compound	symmetry	system	theory	remark	substitutional energy [eV]
Zn<sub>3</sub>HgS<sub>4</sub>	No. 6	arsenic at the sulfur position (site 3 of 4), 1 in 16	MACE-MPA-0 (machine-learned potential)	-	1.73
fluorite-type CoSi2	Fm-3m	Ti substituting for Si, 1 in 16	r2SCAN+SOC	-	-0.12
Ca<sub>5</sub>Ge<sub>3</sub>	No. 140	lead at the germanium position (8-fold site), 1 in 12	rSCAN	doubtful: it includes the strain energy of another functional's geometry	-0.22
La2Pt3GaSi4	C222	Ba substituting for La, 1 in 6	r2SCAN+D3(BJ)-ATM	doubtful: it includes the strain energy of another functional's geometry	1.66
Ta<sub>4</sub>SiSe<sub>8</sub>	No. 216	antimony at the silicon position, 1 in 4	HSE06	-	-0.06
Ru3CoAl4	P4/mmm	Ni substituting for Co, 1 in 4	r²SCAN	-	-0.45
SnCsSb	No. 156	tellurium at the antimony position, 1 in 9	r²SCAN	doubtful	-0.02
In<sub>2</sub>NiTe<sub>4</sub>	No. 82	platinum at the nickel position, 1 in 5	GGA-PBEsol	doubtful: the cells may be in different spin or electronic states, so their differences needn't come from the stated change	0.06
In<sub>2</sub>AgNb	No. 123	copper at the silver position, 1 in 8	GGA-PBEsol	-	0.11
MoW<sub>3</sub>S<sub>2</sub>Se<sub>4</sub>Te<sub>2</sub>	No. 156	bromine at the selenium position (site 3 of 4), 1 in 12	LDA	doubtful: it includes the strain energy of another functional's geometry	1.13
IrV<sub>2</sub>WO<sub>8</sub>	No. 44	molybdenum at the vanadium position (site 2 of 2), 1 in 6	GGA-PBEsol	-	1.65
chalcopyrite silver indium sulfide	-	mercury at the indium position, 1 in 10	HSE06	doubtful: it includes the strain energy of another functional's geometry	2.61
titanium trisulfide	No. 11	bismuth at the sulfur position (site 2 of 3), 1 in 24	LDA	doubtful: it includes the strain energy of another functional's geometry	1.66
Rh<sub>3</sub>Ir	No. 139	gold at the rhodium position (site 1 of 2), 1 in 24	r²SCAN	doubtful	0.75
SnRh<sub>6</sub>Hf	No. 123	bismuth at the tin position, 1 in 4	HSE06	-	0.82
Sn<sub>4</sub>TiS<sub>2</sub>Se<sub>8</sub>	No. 156	phosphorus at the sulfur position (site 2 of 2), 1 in 6	PET-MAD-S 1.6+D3(BJ) (machine-learned potential)	-	2.16
Al<sub>2</sub>Ga<sub>5</sub>As<sub>7</sub>	No. 44	silicon at the gallium position (site 3 of 3), 1 in 10	BEEF-vdW	doubtful: it includes the strain energy of another functional's geometry	1.40
HgRb<sub>2</sub>GeSe<sub>4</sub>	No. 82	strontium at the rubidium position (8-fold site), 1 in 8	MS0	-	-0.41
Sc8Hf2Zr	P-1	Ta substituting for Sc (next to 2 Hf, 9 Sc and 1 Zr), 1 in 24	SOGGA11	doubtful: it includes the strain energy of another functional's geometry	0.48
Ti<sub>11</sub>Sb<sub>5</sub>	No. 5	bismuth at the antimony position (site 1 of 2), 1 in 10	HSE06	-	1.25
molybdenite (molybdenum disulfide)	No. 194	lithium at the molybdenum position, 1 in 8	r2SCAN+rVV10	-	4.61
cupric oxide	No. 131	sulfur at the oxygen position, 1 in 16	r²SCAN	doubtful: a missing or small moment may come from starting with too little spin, or none	1.63
As2O3	C2	Sn substituting for As, 1 in 12	rVV10	-	0.72
Cd<sub>3</sub>Mg<sub>3</sub>S<sub>4</sub>Te<sub>2</sub>	No. 156	bromine at the tellurium position (next to 3 Cd and 1 Mg), 1 in 8	GGA-PBEsol	doubtful	-0.23
Sr2SnO4	P42/ncm	Na substituting for Sn, 1 in 4	GGA-PBEsol	-	6.85
AlIn<sub>3</sub>As<sub>4</sub>	No. 38	magnesium at the indium position (site 1 of 2), 1 in 12	r2SCAN+rVV10+SOC	doubtful: it includes the strain energy of another functional's geometry	0.12
WPt	Amm2	Ir substituting for Pt (next to 4 Pt and 8 W), 1 in 18	r²SCAN	-	0.05
Pt5PbSi	P4/mmm	As substituting for Si, 1 in 4	MACE-MPA-0 (machine-learned potential)	-	1.55
InPt<sub>2</sub>MgBa	No. 119	germanium at the indium position, 1 in 5	r²SCAN	-	0.11
pyrochlore V<sub>2</sub>Y<sub>2</sub>O<sub>7</sub>	-	iron at the vanadium position, 1 in 8	LDA	doubtful: it includes the strain energy of another functional's geometry	3.31
Ni<sub>4</sub>Ti<sub>3</sub>	No. 148	lanthanum at the titanium position, 1 in 12	HSE06	-	1.20
W<sub>2</sub>VSi<sub>6</sub>	No. 139	manganese at the vanadium position, 1 in 4	r2SCAN+rVV10	-	0.66